Computed values

Compound	Symmetry	Case	Theory	Result
ZnMn₂SnO₆	R3	evaluated at temperature T = 300 K	r2SCAN+U	κ_L 5.8 W/(m K); isotopically pure κ_ph 5.9 W/(m K); lattice thermal conductivity at a grain size of 100 nm 3.6 W/(m K); lattice thermal diffusivity (D_lat) 2.0 mm²/s; isochoric heat capacity per unit volume 2.96 MJ/(m³ K); anharmonic phonon linewidth as a percentage of phonon frequency (weighted by heat capacity) 2.1
Rb₂BeF₄ (rubidium fluoroberyllate)	Pnma	-	DFT (r2SCAN)	first moment of the normalized rubidium partial phonon density of states 85 1/cm; first moment of the normalized beryllium partial phonon density of states 725 1/cm; first moment of the normalized fluorine partial phonon density of states 266 1/cm